Simulation summary

- ordered Al₀.₅Ga₀.₅As (Pmc2₁): HSE06 hybrid DFT (remark: doubtful: it includes the strain energy of another functional's geometry) energy relative to the Pm order 0.660 meV/atom
- ordered PbSe₀.₅Te₀.₅ (P2/m), P2/m-ordered: DFT (PBEsol) (remark: doubtful: it includes the strain energy of another functional's geometry) energy relative to the Pm order 0.123 meV/atom
- ordered TaS₀.₅Se₁.₅ (R3m): DFT-LDA (remark: doubtful: it includes the strain energy of another functional's geometry) energy relative to the Pm order -0.437 meV/atom
- Mg4SSe3 (Cm), Cm order with 42% unlike pairs: r2SCAN meta-GGA (remark: doubtful: it includes the strain energy of another functional's geometry) energy relative to the Pm order 0.931 meV/atom
- ordered Sn₀.₂₅Ge₀.₇₅Se (Cm): DFT (PBE) (remark: doubtful: it includes the strain energy of another functional's geometry) energy relative to the Pm order -2.660 meV/atom
- ordered Sc₀.₅Al₀.₅BN₂ (P1), P1-type order, 67% pairs of dissimilar atoms: optB86b-vdW (remark: doubtful: it includes the strain energy of another functional's geometry) energy relative to the Pm order -233.1 meV/atom
- CaPbZrTiO₆ (Aem2): LDA+U (remark: doubtful: it includes the strain energy of another functional's geometry) energy relative to the Pm order -3.544 meV/atom
- BiSb₃Te₆ (R3̄m): PBE+D3 (remark: doubtful: it includes the strain energy of another functional's geometry) energy relative to the Pm order 0.111 meV/atom
- SnGe3C4 (R-3m): DFT (PBE) energy relative to the Pm order 22.80 meV/atom
- ordered Mg₀.₅Zn₀.₅O (Pmn2₁): HSE06 hybrid DFT (remark: doubtful: it includes the strain energy of another functional's geometry) energy relative to the Pm order -1.495 meV/atom
- HfMoO5 (Cm), Cm order with 71% unlike pairs: WC (remark: doubtful: it includes the strain energy of another functional's geometry) energy relative to the Pm order -29.89 meV/atom
- ordered Ga₀.₅Al₀.₅N (Cm): SevenNet-0+D3(BJ) (machine-learned potential) energy relative to the Pm order -5.528 meV/atom
- ordered Ga₀.₇₅Al₀.₂₅As (P1), Cm-type order, 42% pairs of dissimilar atoms: GFN1-xTB (tight binding) energy relative to the Pm order -0.107 meV/atom
- TaNbO₅ (P1), P1-type order, 33% pairs of dissimilar atoms: MACE-MPA-0 (machine-learned potential) energy relative to the Pm order -1.219 meV/atom
- ordered In₀.₅Al₀.₅As₀.₅Sb₀.₅ (Pmm2): r²SCAN0 (remark: doubtful: it includes the strain energy of another functional's geometry) energy relative to the Pm order -6.385 meV/atom
- W₂NbCN₂ (Cm), Cm-type order, 56% pairs of dissimilar atoms: PET-OMat-S (machine-learned potential) energy relative to the Pm order -3.879 meV/atom
- ordered Cd₀.₂₅Mg₀.₂₅Hg₀.₅S₀.₂₅Te₀.₇₅ (Pmm2): PET-OMat-S (machine-learned potential) energy relative to the Pm order -26.45 meV/atom
- ordered In₀.₅Ga₀.₂₅Al₀.₂₅Sb (P1): PBE+D3 (remark: doubtful: it includes the strain energy of another functional's geometry) energy relative to the Pm order 0.285 meV/atom
- TaSbO₅ (P1), P1-type order, 67% pairs of dissimilar atoms: r2SCAN meta-GGA energy relative to the Pm order -13.16 meV/atom
- ordered Ga₀.₂₅Al₀.₇₅N (Cc): DFT (PBEsol) energy relative to the Pm order -0.423 meV/atom
- In3GaP3As (Imm2), Imm2 order with 42% unlike pairs: MACE-MPA-0+D3(BJ) (machine-learned potential) energy relative to the Pm order 0.119 meV/atom